DFT results

formula, space group, theory, calculated VBM–CBM gap [eV]
cubic Mg₃₂Si₁₅Sb, Im3̄m, r²SCANh, 0.0
monoclinic Sc₅S₂, C2/c, r²SCAN+rVV10, 0.0